| Compound | Case | Functional | Remark | Thermochemical threshold Eth(0 K) [eV] |
|---|---|---|---|---|
| gas-phase dissociative electron attachment e⁻ + Ta(NtBu)F → Ta(NtBu)⁻ + F | - | PBE0-D3(BJ)//ωB97X-D3(BJ) | not checked against measurements | 5.57 |
| dissociative attachment process e + CoCl₂ → Cl⁻ + CoCl in the gas phase | - | PBE0-D3(BJ)//ωB97X-D3(BJ) | not checked against measurements | 0.73 |
| electron-impact ion-pair formation from gas-phase SO₂Cl giving SO₂⁺ and Cl⁻ | - | CCSD(T)//ωB97X-D3(BJ) | not checked against measurements | 9.11 |
| reaction YO(OH)(g) + e⁻ → YO(g) + OH⁺(g) + 2e⁻ | - | B2GP-PLYP-D3(BJ)//ωB97X-D3(BJ) | not checked against measurements | 17.47 |
| e + SnHBr → H + SnBr+ + 2e (dissociative ionization, gas phase) | - | B2GP-PLYP-D3(BJ)//ωB97X-D3(BJ) | not checked against measurements | 9.45 |
| fragmentation of gaseous C₂F₅Cl into CF₂Cl and CF₃⁻ upon electron capture | parent molecule: chloropentafluoroethane | CCSD(T)//ωB97X-D3(BJ) | not checked against measurements | 2.25 |
| gas-phase dissociative ionization e⁻ + YEtCl2 → YEtCl + Cl⁺ + 2 e⁻ | - | PBE0-D3(BJ)//ωB97X-D3(BJ) | not checked against measurements | 18.42 |
| gas-phase dissociative electron attachment e⁻ + iPrCpH → C7H9 (SMILES C[CH]C1=CC=CC1) + CH3⁻ | parent molecule: 1-isopropylcyclopentadiene | ωB97M-V//ωB97X-D3(BJ) | not checked against measurements | 2.84 |
| the gas-phase dissociative ionization e⁻ + Ru(allyl)(CO)2 → Ru(CO)2⁺ + allyl + 2 e⁻ | - | B2GP-PLYP-D3(BJ)//ωB97X-D3(BJ) | not checked against measurements | 10.91 |
| electron-impact ion-pair formation from gas-phase GeOI giving GeO⁺ and I⁻ | - | PBE0-D3(BJ)//ωB97X-D3(BJ) | not checked against measurements | 8.31 |
| reaction Ni(OH)(g) + e⁻ → Ni⁺(g) + OH⁻(g) + e⁻ | - | PBE0-D3(BJ)//ωB97X-D3(BJ) | not checked against measurements; the double hybrid and the other functionals disagree | 9.48 |
| dissociative electron attachment to gas-phase SiHFCl₂ yielding SiHFCl⁻ + Cl | - | ωB97M-V//ωB97X-D3(BJ) | not checked against measurements | 2.78 |
| the gas-phase dissociative electron attachment e⁻ + HfF2(NH2) → HfF(NH2)⁻ + F | - | CCSD(T)//ωB97X-D3(BJ) | not checked against measurements | 6.24 |
| gas-phase ion-pair formation e⁻ + GaMe2(nPr) → GaMe2⁺ + nPr⁻ + e⁻ | - | B2GP-PLYP-D3(BJ)//ωB97X-D3(BJ) | not checked against measurements | 9.04 |
| gas-phase ion-pair formation e⁻ + Ta(NtBu)(NMe2)3 → Ta(NtBu)(NMe2)2⁺ + NMe2⁻ + e⁻ | - | B2GP-PLYP-D3(BJ)//ωB97X-D3(BJ) | not checked against measurements | 9.33 |
| dissociative ionization of gaseous PbO₂ into PbO + O⁺ + 2 e⁻ by electron impact | - | PBE0-D3(BJ)//ωB97X-D3(BJ) | not checked against measurements | 15.48 |
| e + CuHF → H + CuF+ + 2e (dissociative ionization, gas phase) | - | r2SCAN-D4//ωB97X-D3(BJ) | not checked against measurements | 12.40 |
| gas-phase ion-pair formation e⁻ + RhCp(C2H4) → RhCp⁻ + C2H4⁺ + e⁻ | - | r2SCAN-D4//ωB97X-D3(BJ) | not checked against measurements | 11.45 |
| the gas-phase dissociative electron attachment e⁻ + Sb(CF3)3 → Sb(CF3)2 + CF3⁻ | - | r2SCAN-D4//ωB97X-D3(BJ) | not checked against measurements | 0.67 |
| gas-phase reaction e + AuBr → Br⁺ + Au + 2e | - | CCSD(T)//ωB97X-D3(BJ) | not checked against measurements; includes a large, rough spin-orbit shift | 14.24 |
| dissociative ionization of gaseous BFCl into BF + Cl⁺ + 2 e⁻ by electron impact | - | ωB97M-V//ωB97X-D3(BJ) | not checked against measurements | 15.74 |
| gas-phase dissociative ionization e⁻ + MoCl4(OMe) → MoCl3(OMe) + Cl⁺ + 2 e⁻ | - | r2SCAN-D4//ωB97X-D3(BJ) | not checked against measurements | 15.63 |
| electron-impact ion-pair formation from gas-phase MoCl(OH) giving Mo(OH)⁺ and Cl⁻ | - | ωB97M-V//ωB97X-D3(BJ) | not checked against measurements | 8.07 |
| dissociative ionization of gaseous GeH₃Br into GeH₃ + Br⁺ + 2 e⁻ by electron impact | - | CCSD(T)//ωB97X-D3(BJ) | not checked against measurements | 15.14 |
| dissociative ionization of gaseous CH₂F₂ into CH₂F + F⁺ + 2 e⁻ by electron impact | - | PBE0-D3(BJ)//ωB97X-D3(BJ) | - | 22.40 |
| the gas-phase dissociative electron attachment e⁻ + GeMe3(SiCl3) → GeMe2(SiCl3)⁻ + CH3 | - | ωB97M-V//ωB97X-D3(BJ) | not checked against measurements | 0.92 |
| gas-phase dissociative electron attachment e⁻ + MoCl2(OEt) → MoCl(OEt)⁻ + Cl | - | r2SCAN-D4//ωB97X-D3(BJ) | not checked against measurements | 2.88 |
| gas-phase ion-pair formation e⁻ + Ru(allyl)2 → Ru(allyl)⁺ + allyl⁻ + e⁻ | - | PBE0-D3(BJ)//ωB97X-D3(BJ) | not checked against measurements; a ground state's spin is unsure | 9.15 |
| dissociative attachment process e + TeH(CF₃) → H⁻ + Te(CF₃) in the gas phase | - | r2SCAN-D4//ωB97X-D3(BJ) | not checked against measurements | 2.03 |
| formation of the CO⁺/FeF(CO)⁻ ion pair in electron collisions with free FeF(CO)₂ molecules | - | ωB97M-V//ωB97X-D3(BJ) | not checked against measurements; unsure, as CCSD(T) disagrees; a ground state's spin is unsure; spin-contaminated | 13.69 |
| reaction ZnCl₂(C₂H₄)(g) + e⁻ → ZnCl₂⁻(g) + C₂H₄(g) | - | ωB97M-V//ωB97X-D3(BJ) | not checked against measurements | -0.77 |
| the gas-phase dissociative ionization e⁻ + GeCl3(NEt2) → GeCl3 + NEt2⁺ (rearranged) + 2 e⁻ | - | ωB97M-V//ωB97X-D3(BJ) | not checked against measurements | 8.12 |